[r²SCAN+rVV10] CaSnSeS(0001) surface (R3m): surface energy = 0.36 J/m²
[DFT (r2SCAN)] CuNbO3 (R3c), (10-11) surface: surface energy = 0.81 J/m²